Calculated properties

wurtzite ZnO (#186), nearest-neighbor In_Zn–Sn_Zn pair, charge +1, atom: In with 4 O at 2.07 to 2.12 Å, part of the defect by r²SCAN ΔSCF (remark: such values missed their lab check, which had only other elements) -> initial-state component of the In 3d XPS chemical shift, referenced to indium substituting for zinc in the +1 charge state -0.03 eV